| compound | case | method | remark | Ni 2p3/2 binding energy (referenced to the Fermi level, calibrated to one measured line) [eV] |
|---|---|---|---|---|
| clean (010) face of orthorhombic NiSi (Pnma, shortest axis b) | surface Ni atom (bonded to 6 Si; 2.0 Å below the surface's top heavy atom; one of 4 alike) | r2SCAN ΔSCF on r2SCAN+rVV10 geometries | its lab check passed, but had no case like this; the thin slab distorts; the surface is metastable, as it has a lower form; its calibration, in a metal, may not carry over | 853.55 |